Calculated properties

In2SeS (Cm), 2D sheet, 1 monolayer by PBE+D3(BJ) => average electron effective mass 0.22 m0
CsK3Pb2O6 (Pm) by LDA => average electron effective mass 0.42 m0
AlIn3GaP3As2 (Pm) by LDA (remark: doubtful: the gap is so narrow that the bands may be inverted) => average electron effective mass 0.05 m0
Pb4TeSSe2 (I4/mmm) by r2SCAN => average electron effective mass 0.15 m0
WMoSeTe3 (Imm2) by optB88-vdW => average electron effective mass 0.75 m0
In4Se3S (Cm), 2D sheet, 2-layer by r²SCAN+D3(BJ) => average electron effective mass 0.19 m0
PtS2 (P-3m1), sheet, 4 layers by PBE+D3(BJ) => average electron effective mass 0.37 m0
Zn12SeSTe10 (P1) by PBEsol => average electron effective mass 0.09 m0
Sc2Ge2Se3S2 (P-3m1) by LDA => average electron effective mass 0.29 m0
aluminium nitride (AlN) by PBE => average electron effective mass 0.30 m0
Ga2Al2AsSb3 (Cm) by PBE => average electron effective mass 0.05 m0
ZrAsBr (P3m1), 2D sheet, 3-layer by r2SCAN => average electron effective mass 1.49 m0
MgZnSi2P3N (P1) by r2SCAN => average electron effective mass 0.31 m0
Bi4S4BrCl3 (Pm) by PBE+D3 => average electron effective mass 0.49 m0
boron nitride (BN) (P-6m2) by LDA => average electron effective mass 0.84 m0
LaYO2H2 (P4/nmm) by LDA => average electron effective mass 0.81 m0
In3Ga2Al3P8 (Cm) by PBEsol (remark: doubtful) => average electron effective mass 0.37 m0
lead(IV) fluoride (PbF4) (I4/mmm) by PBE+D3(BJ) => average electron effective mass 0.75 m0
Pb5SSe4 (Immm) by PBE (remark: doubtful) => average electron effective mass 0.14 m0
Cs3Rb3O2Br2 (Fmmm) by PBE (remark: doubtful: the gap is so narrow that the bands may be inverted) => average electron effective mass 0.32 m0
Ba2SrHf2TiO9 (Cmmm) by PBEsol => average electron effective mass 0.73 m0
Zn8Se2Te3S3 (Pm) by optB86b-vdW => average electron effective mass 0.10 m0
Mg3Cd2ZnO6 (C2/m) by PBE => average electron effective mass 0.23 m0
InGaO2 (R3m), sheet, 2 layers by PBE+D3(BJ) (remark: doubtful: the gap is so narrow that the bands may be inverted) => average electron effective mass 0.42 m0
W4S3O5 (Cm) by PBE+D3(BJ) (remark: doubtful) => average electron effective mass 0.58 m0
K2Na3Cl5 (I4/mmm) by PBEsol => average electron effective mass 0.42 m0
Li2SbAsO6 (R3) by mBJ => average electron effective mass 0.61 m0
LuScSiGeO7 (P1) by PBE => average electron effective mass 0.51 m0
Mg3ZnO4 (Cmmm) by PBEsol => average electron effective mass 0.30 m0
NaLiCo2O4 (C2/m) by PBEsol (remark: doubtful) => average electron effective mass 1.30 m0
Bi3SbO4Br4 (I4mm) by LDA => average electron effective mass 0.45 m0
Bi2Sb2Se3Te3 (Cm) by r²SCAN+D3(BJ) => average electron effective mass 0.17 m0